Calculated properties

| Crystal | Space group | System | Theory | Remark | Result |
|---|---|---|---|---|---|
| ZrAuGa | #186 | - | PET-OMat-S (machine-learned potential) | - | lowest optical phonon at the zone centre (negative if imaginary) 76.78 cm⁻¹ |
| TiNbMo4 | #164 | - | PET-OMat-S (machine-learned potential) | - | lowest optical phonon at the zone centre (negative if imaginary) 169.4 cm⁻¹ |
| Sn2PbSi | #12 | - | MACE-MPA-0 (machine-learned potential) | - | energy of formation 0.21 eV per atom |
| ordered Zr2Ge0.5Si0.5 | #97 | - | PET-MAD-S 1.6 (machine-learned potential) | - | volume 19.9 Å³ per atom |
| LaYCo2 | #38 | - | hybrid DFT (HSE06) | - | net moment 0.32 μB per atom |
| Ba4CuZn | P4/mmm | - | r2SCAN+SOC | - | density of states within about 0.2 eV of the Fermi level 1.067 states/eV per atom |
| Cs2NiF5 | #123 | - | rMS-RPBEl | - | net moment 0.00 μB per atom |
| C15 SrPd2 | - | - | revTPSS | - | energy of formation -0.55 eV per atom |
| TiSSe | Pmn21 | - | rev-vdW-DF2 | - | volume 20.9 Å³ per atom |
| ScTa3Zr2 | #189 | fixed ScHf3Zr2 cell | DFT-PBEsol | - | resistivity times mean free path, ρλ (along c) 9.705 10⁻¹⁶ Ω m² |
| Y2Ir3Cu | #166 | - | DFT-PBEsol | - | volume 17.0 Å³ per atom |
| AgCuTlInS4 | #82 | - | PET-OMat-S (machine-learned potential) | - | energy of formation -0.33 eV per atom |
| RuPd | #129 | - | DFT (r2SCAN) | - | resistivity from phonons at 300 K (in the basal plane) 7.884 μΩ cm; resistivity from phonons at 300 K (along c) 18.05 μΩ cm; electron-phonon coupling constant λ 0.497; electrons' mean free path at 300 K 7.094 nm |
| SbAlO2S | P4mm | - | HISS | - | calculated smallest direct gap 3.805 eV; hole mass (harmonic mean over directions) 0.455 m_e |
| TiSiO4 | I-4m2 | - | DFT-PBEsol | without LO-TO splitting | top optical phonon 799 cm⁻¹ |
| Cu4Si | I-42m | - | DFT (r2SCAN) | - | volume 13.1 Å³ per atom |